{"compound": "alpha-Si3N4", "space_group": "P31c", "system": "Se on N's site, on the 6c site with 3 Si neighbours at a mean 1.73 Å", "method": "HSE06", "closest selenium–silicon distance, charge state +1 [Å]": 2.17, "Se dopant offset from the lattice site at q = +1 [Å]": 0.63, "closest selenium–silicon distance, charge state -1 [Å]": 2.17, "Se dopant offset from the lattice site at q = -1 [Å]": 0.49, "closest selenium–silicon distance, charge state -3 [Å]": 2.40, "Se dopant offset from the lattice site at q = -3 [Å]": 2.10}